Computed values

[HSE] In6Al3GaP4As6 (space group Pm): formation energy from the elements = -0.42 eV atom⁻¹
[WC] BaNbRhAs2 (space group I-4m2), (100) face, film thickness 12.2 Å: electronic DOS in a window of about ±0.2 eV centered on the Fermi energy = 0.583 states/eV per atom
[PET-OMat-S (machine-learned potential)] Sc3Hf4Zr4 (space group Immm) (remark: without LO-TO splitting): maximum zone-center phonon frequency (no LO-TO splitting) = 172 cm⁻¹
[mTASK] Zr2Sn (space group Pnma), (100) face, film thickness 11.8 Å: workfunction = 2.89 eV